{"compound": "Ca2O6SnZr", "space_group": "#123", "method": "DFT-PBE", "ΔHf [eV/atom]": -2.61}
{"compound": "IK", "system": "nanosheet, at the lattice parameters of TlI", "method": "HSEsol", "conduction band minimum below the vacuum level [eV]": 1.46}
{"compound": "CuO4Y2", "space_group": "#139", "method": "PW91", "remark": "doubtful", "density of states within about 0.2 eV of the Fermi energy [states/eV per atom]": 0.097}
{"compound": "HfO2", "space_group": "P42/nmc", "system": "+3% biaxial strain in the (001) plane, other dimensions held", "method": "DFT (LDA)", "orientationally averaged electronic relative permittivity εr,∞": 5.059, "experiment": "unstrained HfO2 (phase not stated): electronic permittivity = 4 (from refractive index squared)"}